{"formula": "(110) MgF2", "case": "ligand transfer F* + SiCl(CH3)3 → Cl* + SiF(CH3)3, which hands Cl to a top Mg atom (originally bonded to 5 F), 1.58 nm² cell", "xc": "r2SCAN+rVV10", "remark": "the ligand ends on another atom", "d(Cl-Mg) in the product for the intended bond [Å]": 3.81}